Simulation summary

When Lu on Hf's site next to S on O's site in monoclinic HfO2 in P21/c is calculated with hybrid DFT (HSE06) (remark: a level of Lu_Hf–S_O may be missing; shallow levels aren't counted), the lowest stable charge is -1 e.